Simulation summary

B2GP-PLYP-D3(BJ)//ωB97X-D3(BJ) gives the gas-phase dissociative ionization e⁻ + CH2FCH2 → C2H3F + H⁺ + 2 e⁻ (parent molecule: 2-fluoroethyl radical) (remark: not checked against measurements) a 0 K thermochemical limit for the reaction of 14.94 eV.
ωB97M-V//ωB97X-D3(BJ) predicts that the gas-phase dissociative electron attachment e⁻ + SiMe2(NMe2)2 → SiMe(NMe2)2⁻ + CH3 (remark: not checked against measurements) has a 0 K thermochemical limit for the reaction of 2.99 eV.
PBE0-D3(BJ)//ωB97X-D3(BJ) predicts that the gas-phase reaction e + Co(SiCl3) → SiCl3⁺ + Co + 2e (remark: not checked against measurements) has a 0 K thermochemical limit for the reaction of 10.54 eV.
r²SCAN-D4//ωB97X-D3(BJ) predicts that the gas-phase dissociative ionization e⁻ + CH2NMe2 → NMe2⁺ + CH2 + 2 e⁻ (parent molecule: dimethylaminomethyl radical) (remark: not checked against measurements; a ground state's spin is unsure; the ion is taken intact, though it has a lower isomer) has a 0 K thermochemical limit for the reaction of 12.43 eV.
B2GP-PLYP-D3(BJ)//ωB97X-D3(BJ) gives the gas-phase ion-pair formation e⁻ + GeH3(iPr) → GeH2(iPr)⁺ + H⁻ + e⁻ (remark: not checked against measurements) a 0 K thermochemical limit for the reaction of 10.06 eV.
r²SCAN-D4//ωB97X-D3(BJ) predicts that electron ionization of gaseous SnF4(C2H4) with neutral loss of SnF4 to leave C2H4⁺ and 2 free electrons (remark: not checked against measurements) has a 0 K thermochemical limit for the reaction of 10.59 eV.
CCSD(T)//ωB97X-D3(BJ) gives the gas-phase dissociative electron attachment e⁻ + Nb(O)H3 → NbH3 + O⁻ (remark: not checked against measurements; some of this molecule's thresholds have a large triples correction; a structure keeps a stray imaginary mode) a 0 K thermochemical limit for the reaction of 6.79 eV.
CCSD(T)//ωB97X-D3(BJ) gives the dipolar dissociation (DD) channel e⁻ + SiOBr2 → O⁻ + [SiBr2]⁺ + e⁻ (gas phase) (remark: not checked against measurements) a 0 K thermochemical limit for the reaction of 13.33 eV.
B2GP-PLYP-D3(BJ)//ωB97X-D3(BJ) predicts that the gas-phase dissociative ionization e⁻ + SnMe2(iPr) → SnMe(iPr) + CH3⁺ + 2 e⁻ (remark: not checked against measurements) has a 0 K thermochemical limit for the reaction of 11.42 eV.
r²SCAN-D4//ωB97X-D3(BJ) gives dissociative electron attachment to gas-phase SnF2 yielding F⁻ and SnF (remark: not checked against measurements) a 0 K thermochemical limit for the reaction of 1.97 eV.
B2GP-PLYP-D3(BJ)//ωB97X-D3(BJ) gives the gas-phase dissociative electron attachment e⁻ + MgCl(NHMe) → MgCl⁻ + NHMe (remark: not checked against measurements) a 0 K thermochemical limit for the reaction of 1.61 eV.
CCSD(T)//ωB97X-D3(BJ) gives the gas-phase dissociative ionization e⁻ + Mg(EtCp) → Mg⁺ + EtCp + 2 e⁻ (remark: not checked against measurements) a 0 K thermochemical limit for the reaction of 9.53 eV.
CCSD(T)//ωB97X-D3(BJ) gives the gas-phase ion-pair formation e⁻ + Si(nBu)F2 → Si(nBu)F⁺ + F⁻ + e⁻ (remark: not checked against measurements) a 0 K thermochemical limit for the reaction of 9.95 eV.
PBE0-D3(BJ)//ωB97X-D3(BJ) gives the gas-phase dissociative ionization e⁻ + PS → P⁺ + S + 2 e⁻ (remark: not checked against measurements) a 0 K thermochemical limit for the reaction of 15.01 eV.
ωB97M-V//ωB97X-D3(BJ) gives the gas-phase dissociative electron attachment e⁻ + Fe(acac) → Fe⁻ + acac (acac: acetylacetonato) (remark: not checked against measurements; a ground state's spin is unsure) a 0 K thermochemical limit for the reaction of 3.11 eV.
CCSD(T)//ωB97X-D3(BJ) gives IrCl⁺ formation from gas-phase IrCl2 (e⁻ + IrCl2 → IrCl⁺ + Cl + 2e⁻) (remark: not checked against measurements) a 0 K thermochemical limit for the reaction of 12.99 eV.
CCSD(T)//ωB97X-D3(BJ) gives the formation of rearranged GeH(AsH3)⁻ and neutral H by DEA to GeH2(AsH3) in the gas phase (remark: not checked against measurements) a 0 K thermochemical limit for the reaction of 0.26 eV.
r²SCAN-D4//ωB97X-D3(BJ) gives the dipolar dissociation (DD) channel e⁻ + SiCl2Br2 → Cl⁻ + [SiClBr2]⁺ + e⁻ (gas phase) (remark: not checked against measurements) a 0 K thermochemical limit for the reaction of 8.63 eV.
PBE0-D3(BJ)//ωB97X-D3(BJ) predicts that the gas-phase DEA channel InH3(NH3) + e⁻ → InH3⁻ + NH3 (remark: not checked against measurements) has a 0 K thermochemical limit for the reaction of 0.14 eV.
B2GP-PLYP-D3(BJ)//ωB97X-D3(BJ) predicts that the gas-phase dissociative ionization e⁻ + StBu → (CH3)2CS + CH3⁺ + 2 e⁻ (parent molecule: tert-butanethiyl radical) (remark: not checked against measurements) has a 0 K thermochemical limit for the reaction of 11.07 eV.
ωB97M-V//ωB97X-D3(BJ) gives the gas-phase dissociative electron attachment e⁻ + TiCpBr → TiBr + Cp⁻ (remark: not checked against measurements) a 0 K thermochemical limit for the reaction of 2.84 eV.
r²SCAN-D4//ωB97X-D3(BJ) gives the gas-phase dissociative ionization e⁻ + SnMe2(OMe) → SnMe(OMe)⁺ + CH3 + 2 e⁻ (remark: not checked against measurements) a 0 K thermochemical limit for the reaction of 9.07 eV.
CCSD(T)//ωB97X-D3(BJ) predicts that the gas-phase dissociative ionization e⁻ + N2H → NH⁺ + N + 2 e⁻ (parent molecule: diazenyl radical) (remark: not checked against measurements; a ground state's spin is unsure; spin-contaminated; the neutral has a lower form) has a 0 K thermochemical limit for the reaction of 19.32 eV.
PBE0-D3(BJ)//ωB97X-D3(BJ) predicts that the gas-phase dissociative electron attachment e⁻ + TeS2 → TeS + S⁻ (remark: not checked against measurements) has a 0 K thermochemical limit for the reaction of 0.49 eV.
r²SCAN-D4//ωB97X-D3(BJ) predicts that the gas-phase dissociative ionization e⁻ + AlH3(py) → AlH3⁺ + pyridine + 2 e⁻ (py: pyridine) (remark: not checked against measurements) has a 0 K thermochemical limit for the reaction of 11.49 eV.
PBE0-D3(BJ)//ωB97X-D3(BJ) predicts that the gas-phase dissociative electron attachment e⁻ + CuCl(CNMe) → CuCl⁻ + CNMe (CNMe: methyl isocyanide) (remark: not checked against measurements) has a 0 K thermochemical limit for the reaction of 0.92 eV.
r²SCAN-D4//ωB97X-D3(BJ) predicts that H⁺ fragment ion production via e⁻ + SiH(NiPr2) → Si(NiPr2) + H⁺ + 2e⁻ in the gas phase (remark: not checked against measurements) has a 0 K thermochemical limit for the reaction of 16.67 eV.
r²SCAN-D4//ωB97X-D3(BJ) predicts that the gas-phase DEA channel GeCl3(OAc) + e⁻ → GeCl3⁻ + OAc (remark: not checked against measurements) has a 0 K thermochemical limit for the reaction of -0.40 eV.
r²SCAN-D4//ωB97X-D3(BJ) predicts that dissociative electron attachment to gas-phase SiFCl2 yielding SiCl2⁻ + F (remark: not checked against measurements) has a 0 K thermochemical limit for the reaction of 3.55 eV.
r²SCAN-D4//ωB97X-D3(BJ) gives CFClBr⁺ formation from gas-phase CHFClBr (e⁻ + CHFClBr → CFClBr⁺ + H + 2e⁻) a 0 K thermochemical limit for the reaction of 11.98 eV.
PBE0-D3(BJ)//ωB97X-D3(BJ) gives the gas-phase dissociative electron attachment e⁻ + AlHF2 → AlF2⁻ + H (remark: not checked against measurements) a 0 K thermochemical limit for the reaction of 1.54 eV.
B2GP-PLYP-D3(BJ)//ωB97X-D3(BJ) predicts that H⁺ fragment ion production via e⁻ + GaH(NH2)2 → Ga(NH2)2 + H⁺ + 2e⁻ in the gas phase (remark: not checked against measurements) has a 0 K thermochemical limit for the reaction of 17.06 eV.